Simulation summary

* thortveitite (scandium pyrosilicate): r2SCAN (remark: doubtful: it includes the strain energy of another functional's geometry) ΔHf -3.5 eV per atom
* rhombohedral lanthanum oxide fluoride: HSE06 calculated largest Eg near the Fermi energy 5.954 eV, calculated gap between the highest occupied and lowest unoccupied levels 5.954 eV
* bismuth sulphide (space group #12): PBE0 calculated band gap 1.8 eV; vs expt.: Bi2S3 (orthorhombic, Pnma): band gap = 1.25 eV
* barium aluminum tantalate (space group #123), neutral V_Al center, 40-atom host supercell, chemical potentials taken from the elemental phases: PBEsol formation energy 10.5 eV
* Al5InGa2P2As6 (space group #6): PBEsol hole conductivity effective mass (directional harmonic mean) 0.302 mₑ, alloy formation enthalpy from the Pm parent compounds In3GaPAs3 and Al3GaPAs3 3.345 meV/atom
* rock-salt zirconium(IV) carbide, neutral Zr_i center, 32-atom supercell, C-rich conditions: PBEsol formation energy 11.1 eV
* As3P (space group R-3m): rev-vdW-DF2 average volume per atom 21 A^3/atom
* LuInO3 (space group #148): RPBE calculated minimum direct energy gap 2.464 eV
* GaAlO3 (space group R-3), (11-20) surface, 9.8 Å film: MS2 E_vac − E_CBM 4.6 eV
* KNaF2 (space group #166): HSE06@PBE calculated minimum direct energy gap 8.349 eV
* TaWSe4 (space group P-3m1), neutral H interstitial, 36-atom cell: r2SCAN+rVV10 density of states N(E) averaged over approximately EF ± 0.4 eV 0.408 states/eV per atom
* Ni5Cu (space group #8): PBEsol calculated band gap 0.0 eV
* Fe2SeTe(11-20) surface (space group #187), film 6.0 angstroms in thickness: PET-OMat-S (machine-learned potential) surface energy 0.3 J m⁻²
* monoclinic gallium sesquioxide(100) surface, film 11.9 angstroms in thickness: PBEsol ionisation energy 7.1 eV
* rhombohedral CdZnSSe (space group R3m), zinc-site boron (next to 4 S), 1 of 8 replaced: PBEsol substitution energy E_sub 3.1 eV
* NiAgIn3 (space group #156): PET-OMat-S (machine-learned potential) C44 28.03 GPa